Within rev-vdW-DF2, a neutral Ti vacancy in TiHfCN (R3m) (28-atom cell, from the pure elements) (remark: doubtful: it includes the strain energy of another functional's geometry) is found to have a ΔEf of 5.79 eV. Within DFT (r2SCAN), a germanium-on-phosphorus substitution (Ge_P) in cubic In4AsP3 (P-43m) (1 in 12) (remark: doubtful) is found to have an energy of substitution of 1.55 eV. The (0001) surface of MgCuO3 (R-3) (4.6 Å film) was studied in DFT-PBE, where its surface energy per unit area equals 0.94 J/m². The (110) facet of L10 CoNi (8.6 Å film) was studied in DFT-PBEsol, where its electronic DOS in a window of about ±0.2 eV centered on the Fermi energy equals 1.295 states/eV per atom, its spin polarization near EF equals -80.02 % and its largest single-site spin moment (m_max) equals 1.945 μ_B. Within DFT-PBEsol, C substituting for Ge (site 4 of 5) in SiGe7 (Amm2) (1 in 28) is found to have an energy of substitution of 2.13 eV. Within PBE+D3(BJ), a gallium-on-zinc substitution (Ga_Zn) in rhombohedral ZnSiSb2 (R3m) (1 in 7) is found to have a lattice parameter along the a axis of 4.301 Å, a c of 20.68 Å, an average nearest-neighbor distance at the 4-coordinate dopant site of 2.630 Å and a change in cell volume per atom of 0.636 %. Within PET-MAD-S 1.6 (machine-learned potential), orthorhombic AuAg9Bi2 (Cmmm) is found to have a formation energy of 0.06 eV per atom. In the lab, In2O3 (Ia-3) shows an ionisation energy of 8.15 eV. The (0001) facet of corundum-type In2O3 (R-3c) (7.3 Å film) was studied in DFT-PBE, where its IP equals 6.78 eV. The (110) surface of PtSn4 (Ccce) (8.3 Å film) was studied in DFT-PBE, where its surface energy per unit area equals 0.52 J/m². An oxygen-on-nitrogen substitution (O_N) (site 1 of 3) in monoclinic Hf3Ti2N5 (C2/m) (1 in 15) was studied in DFT (r2SCAN) (remark: doubtful: it includes the strain energy of another functional's geometry), where its energy of substitution equals -1.27 eV. rhombohedral Cd2HfZrO6 (R3) was studied in WC, where its calculated E_gap equals 2.23 eV. Within DFT (r2SCAN), ScNbO4 (I-4m2) is found to have an average volume per atom of 13.2 A^3/atom.